- Ba3LaMn2O8 (Amm2, orthorhombic): PBE+U unit cell dimension a 5.696 Å, lattice parameter b 5.683 Å, c-axis lattice parameter 12.91 Å
- TaRu3 (Pm-3m, cubic): r²SCAN unit cell dimension a 3.877 Å, ρ_calc 13.79 g/cm^3, ⟨dNN⟩ 2.742 Å, shortest Ru–neighbor distance in the first coordination shell 2.742 Å, longest center-to-vertex distance in the Ru coordination polyhedron 2.742 Å